Calculated properties

We ran r2SCAN+rVV10 on the band of the Si-O stretch of OH bonded to Si (mixed with the bend of OH bonded to Si; motion of the slab's own bonds; 8 modes per cell) at the reacting site before the step O-H* + HfI4 → O-HfI3* + HI on OH-terminated α-cristobalite SiO2(101) with 4.9 single Si-OH groups per nm² (cell area 1.6 nm²) and found that its average length of the stretching bonds is 1.630 Å, its Cartesian interatomic force constant along the bond is 26.4 eV/Å² and its band composition (share of the assigned motion) is 52 %.